DFT results

| Crystal | Symmetry | Theory | Mixing enthalpy with respect to P-4 BSiGeAs and P-4 BSiGeP [meV per atom] |
|---|---|---|---|
| As₃B₄Ge₄PSi₄ | No. 3 | PBEsol | 3.882 |